Computed values

When gaseous ScCl3(thf) (name: trichloro(tetrahydrofuran)scandium) is calculated with ωB97X-D3(BJ), the Hirshfeld charge on the Sc atom is 0.47 e, the least positive Hirshfeld charge on one Cl atom is -0.28 e, the most positive Hirshfeld charge on one Cl atom is -0.27 e and the Hirshfeld charge on the tetrahydrofuran ligand is 0.35 e.